Computed values

Within PBEsol+U, CaGaF5 (calcium gallium fluoride) (Immm) (remark: doubtful) is found to have a hole mass (harmonic mean over directions) of 6.789 m_e.
Within BLYP, Cd1 Cu2 Ge1 S3 Se1 (Cm) is found to have a hole mass (harmonic mean over directions) of 0.287 m_e.
Sr2Sc2O5 (P4/mmm) (-3% uniaxial strain along [100]) was studied in SCAN+rVV10 (remark: doubtful), where its hole mass (harmonic mean over directions) equals 1.169 m_e.
Within r2SCAN+D3(BJ), F3 H3 Mo1 (R3m) (pressure: 12 GPa) is found to have a hole mass (harmonic mean over directions) of 1.568 m_e.